First-principles data

Compound	Space group	Case	Theory	Remark	Result
TiSiC2	P3m1	neutral O interstitial (O_i), pure-element reservoirs, 36-atom supercell	DFT-PBE	-	E_form -1.3 eV
TiReS4	-	Bi substituting for Re (Bi_Re) in a sheet, doped with 16.7% bismuth, biaxially strained in-plane by -0.75%	DFT-PBEsol	-	WF 5.8 eV
HfSiC2	P3m1	P substituting for C (next to 1 Si), 1 in 16	PBE0	doubtful	computed largest eigenvalue gap in the neighborhood of the Fermi level 1.034 eV
Sr5Sb3O12	P-1	-	DFT-PBEsol	-	volume 15 Å³/atom
GeSiAs2O	Cc	-	DFT-PBEsol	-	shortest interatomic distance d_min 1.661 Å
ScGaGeSiO7	P1	Sn substituting for Ge (Sn_Ge), 1/4 substitution	DFT-HSE06	-	computed largest eigenvalue gap in the neighborhood of the Fermi level 5.254 eV; computed electronic gap between occupied and empty levels 5.254 eV
K3RbH4	Pm-3m	-	DFT-PBE	-	polycrystalline longitudinal sound velocity 3.934 km/s; transverse sound velocity vt of the polycrystalline aggregate 2.408 km/s; Debye temperature ΘD from the average sound velocity 272.6 K
SnGe6Si3	R3m	Bi substituting for Ge (Bi_Ge) (site 3 of 6), 1/18 substitution	PET-OMAD-S (machine-learned potential)	-	substitution energy E_sub 1.1 eV